DFT results

- SmCuO3 (space group Pm-3m, No. 221): PBEsol+SOC magnetization M 0.97 μB/atom
- Nb2CN (space group P-3m1, No. 164), (10-10) biaxial strain, ε = +0.75%: PET-OMat-S (machine-learned potential) atomic volume 11.2 Å3/atom
- Hf2TiS4Se2 (space group Cm, No. 8), (001) biaxial strain, ε = +0.5%: HSE06+D3 theoretical band gap 1.06 eV
- PtCu2Al3 (space group P-3m1, No. 164): BEEF-vdW ΔEf -0.46 eV atom⁻¹